Calculations on a Ga dopant on a Si site (GaSi) in barium orthothiosilicate (Ba$_{2}$SiS$_{4}$) (space group P2$_{1}$/m, No. 11) (1 out of 4) with r2SCAN+D4 yield a largest atomic spin magnetic moment of 0.281 μ_B. Calculations on a (110)-oriented surface of Rb$_{2}$RhCo$_{2}$S$_{4}$ (space group Fmmm, No. 69) (7.4 Å slab) with r2SCAN+rVV10 yield a largest atomic spin magnetic moment of 1.756 μ_B. Calculations on a sheet of CuB2C8N8 with r2SCAN+D4 yield a largest atomic spin magnetic moment of 0.755 μ_B. With r2SCAN+rVV10, we obtain for MgMnF4 (space group C2/c) a largest atomic spin magnetic moment of 4.440 μ_B.